| compound | space group | case | theory | remark | H2O dissociation barrier starting from the gas-phase molecule at the DFT level used [eV] |
|---|---|---|---|---|---|
| CaGa4O7 | C2/c | (31-1) surface | r²SCAN | on (31−1), with the saddle 0.89 eV below the gas | 0.00 |
| orthorhombic magnesium platinum oxide MgPt3O6 | Cmmm | (021) surface | r²SCAN | on (021), with the saddle 1.10 eV below the gas | 0.00 |